Simulation summary

| Formula | Symmetry | System | experimental value | Method | Remark | Surface energy σ [J/m^2] |
|---|---|---|---|---|---|---|
| tetragonal BaTi₂Tc₃(001) surface | #129 | - | - | r2SCAN meta-GGA | - | 0.18 |
| KTa3S6 | P-62m | (0001) surface | - | r2SCAN meta-GGA | - | 0.26 |
| CsRuIr2As3 | P21/m | (101) surface | - | r2SCAN meta-GGA | - | 0.22 |
| NaPd3Si2 | Imma | (011) surface | - | r2SCAN meta-GGA | - | 1.18 |
| CaPtSn2 | Immm | (103) surface | - | r2SCAN meta-GGA | - | 0.69 |
| orthorhombic Li₂ZnF₄(110) surface | #65 | - | - | r2SCAN meta-GGA | - | 0.32 |
| Sc3GeSe2 | Immm | (001) surface | - | r2SCAN meta-GGA | - | 0.87 |
| orthorhombic TlAsO₄(112) surface | #63 | - | - | r2SCAN+rVV10 | - | 0.68 |
| monoclinic Pd₇PtIn₂Al₂(001) surface | #6 | - | - | r2SCAN meta-GGA | - | 1.48 |
| hexagonal TaC(101̄0) surface | #194 | - | TaC (phase not stated): mean surface energy = 1.29 J/m² (1373 K) | r2SCAN meta-GGA | - | 2.28 |
| tetragonal Gd₅IrTe₄(001) surface | #87 | - | - | r2SCAN+rVV10 | - | 0.65 |
| monoclinic BiP₉(051) surface | #4 | - | - | r2SCAN meta-GGA | - | 0.06 |
| Li4Sr2CaGe2N6 | Cm | (11-1) surface | - | r2SCAN meta-GGA | may be polar | 1.01 |
| rhombohedral Na₆O(CO₃)₂(101̄1) surface | #148 | - | - | r2SCAN meta-GGA | - | 0.29 |
| orthorhombic CsTaTeO₆(013) surface | #74 | - | - | r2SCAN meta-GGA | may be polar | 1.24 |
| orthorhombic ZnBeAlPN₄(210) surface | #33 | - | - | r2SCAN meta-GGA | - | 1.75 |